Calculated properties

ScHfNi4Si2 in Amm2 by SevenNet-0 (machine-learned potential) → bulk elastic modulus 151 GPa